Within GGA-PBEsol, LaLiIn5 (space group P4/mmm) is found to have a bulk modulus of 49 GPa. orthorhombic K₂CdGe (space group Cmcm, #63) (same cell size and shape as K₂CdSn) was studied in r²SCAN, where its bulk modulus equals 9 GPa.